{"compound": "zinc-blende BP", "space_group": "F-43m", "system": "Ba on B's site", "method": "r2SCAN", "Bader charge of the Ba atom (defect charge +1) [e]": 1.08, "Bader charge of the Ba atom (defect charge 0) [e]": 1.06, "Bader charge of the Ba atom (defect charge -1) [e]": 1.05}
{"compound": "ZrO2", "space_group": "Pca21, No. 29", "system": "Zr-site Ba", "method": "r2SCAN", "remark": "this charge state isn't settled", "Bader charge of the Ba atom (defect charge 0) [e]": 1.56}
{"compound": "3R-MoS2", "space_group": "R3m", "system": "Ba on Mo's site", "method": "r²SCAN+rVV10", "remark": "this charge state isn't settled", "Bader charge of the Ba atom (defect charge 0) [e]": 1.25, "Bader charge of the Ba atom (defect charge -1) [e]": 1.22, "Bader charge of the Ba atom (defect charge -2) [e]": 1.19, "Bader charge of the Ba atom (defect charge -3) [e]": 1.13}